Simulation summary

According to rev-vdW-DF2//r2SCAN+rVV10, a full inhibitor layer of (dimethylamino)trimethylsilane (bound by SiMe3(NMe2) + H* → SiC3H9* + C2H7N) on a-SiO2 (4.1 OH/nm²) (1.45 nm² supercell, coverage of 2.8 molecules/nm²) (remark: r2SCAN+rVV10 missed its lab check on layers' densities and losses; one patch of a glass that a learned potential made; the slab has a lower form) has a mean reaction energy per molecule of -0.80 eV and a reaction energy of putting back the most weakly held molecule of -0.54 eV. At the HSE06-D3(BJ)//r2SCAN+rVV10 level, a full inhibitor layer of aniline (bound by aniline → aniline*) on a-HfO2 with 6.7 F/nm² (1.19 nm² supercell, coverage of 3.3 molecules/nm²) (remark: r2SCAN+rVV10 missed its lab check on layers' densities and losses; one patch of a glass that a learned potential made; the slab has a lower form) shows a mean reaction energy per molecule of -1.50 eV and a reaction energy of putting back the most weakly held molecule of -1.13 eV. At the r2SCAN+rVV10 level, a full inhibitor layer of CF3C2H4SH (bound by CF3C2H4SH + OH* → C3H4SF3* + H2O) on a-Al2O3 (7.2 OH/nm²) (1.11 nm² supercell, coverage of 2.7 molecules/nm²) (remark: this method missed its lab check on layers' densities and losses; one patch of a glass that a learned potential made; the full layer is unfavourable at 200 °C and 100 Pa; the slab has a lower form) shows a mean reaction energy per molecule of 0.00 eV and a reaction energy of putting back the most weakly held molecule of 0.18 eV. At the r2SCAN+rVV10 level, a full inhibitor layer of trimethylamine (bound by NMe3 → C3H8N* + ½ H2) on bare W(110) slab (1.48 nm² supercell, coverage of 3.4 molecules/nm²) (remark: this method missed its lab check on layers' densities and losses; its electronic state is in doubt) shows a mean reaction energy per molecule of -1.11 eV and a reaction energy of putting back the most weakly held molecule of -0.70 eV. According to optB88-vdW//r2SCAN+rVV10, a full inhibitor layer of butyl(dimethylamino)dimethylsilane (bound by SiMe2(nBu)(NMe2) → SiC8H20N* + ½ H2) on bare Ru(0001) slab (1.57 nm² supercell, coverage of 1.9 molecules/nm²) (remark: r2SCAN+rVV10 missed its lab check on layers' densities and losses) has a mean reaction energy per molecule of -1.28 eV and a reaction energy of putting back the most weakly held molecule of -1.10 eV. At the RPBE//r2SCAN+rVV10 level, a full inhibitor layer of phenylphosphonic acid (bound by PhPO3H2 → PC6H6O3* + ½ H2) on bare Cu(111) slab (1.48 nm² supercell, coverage of 4.7 molecules/nm²) (remark: r2SCAN+rVV10 missed its lab check on layers' densities and losses) shows a mean reaction energy per molecule of 0.58 eV and a reaction energy of putting back the most weakly held molecule of 2.27 eV.